Calculated properties

We ran HSE06 hybrid DFT on the N_O–Zn_Al complex in alpha-Al2O3 (charge -1, spin 1/2, about C1 symmetry, nucleus: Zn with 5 O at 1.94 to 2.19 Å and 1 N at 2.20 Å, part of the defect, 2.2 Å from the atom with the most spin) (remark: the isotropic part lacks core polarization) and found that its principal ⁶⁷Zn hyperfine value (smallest in size) is -2.57 MHz, its principal ⁶⁷Zn hyperfine value (middle in size) is -4.30 MHz and its principal ⁶⁷Zn hyperfine value (largest in size) is 13.1 MHz. When Al on Zn's site next to Cu on Zn's site in wurtzite ZnO (space group P63mc) (charge +1, spin 1/2, about Cs symmetry, nucleus: Zn with 4 O at 1.97 to 1.99 Å, 3.18 Å from the atom with the most spin, mean of 2 alike) is calculated with HSE06 hybrid DFT (remark: the isotropic part lacks core polarization), the principal ⁶⁷Zn hyperfine value (smallest in size) is -1.35 MHz, the principal ⁶⁷Zn hyperfine value (middle in size) is -1.53 MHz and the principal ⁶⁷Zn hyperfine value (largest in size) is -2.00 MHz.